Calculated properties

O vacancy in amorphous In–Ga–Zn–O with a cation ratio In:Ga:Zn of 2:1:2, independent structural model 2 with 161 atoms by r2SCAN + transition-state theory (remark: a learned potential made the glass; not checked against measurements) -> log₁₀ Dq (cm² s⁻¹), q = +2, at 100 °C -19.1, log₁₀ Dq (cm² s⁻¹), q = +2, at 200 °C -15.3, log₁₀ Dq (cm² s⁻¹), q = +2, at 300 °C -12.9, log₁₀ Dq (cm² s⁻¹), q = +2, at 400 °C -11.2
As-substituted SnO₂ (P42/mnm, Sn-site dopant fraction x = 4.17%, N_As = 1.1×10²¹ cm⁻³), without spin-orbit coupling, periodic arrangement of neutral dopant atoms, undoped bulk r2SCAN cell dimensions by r2SCAN (remark: the same calculation in HSE06 missed its lab check; the Fermi level is uncertain) -> Fermi level relative to the valence band maximum 2.654 eV, blue shift of the absorption edge 1.059 eV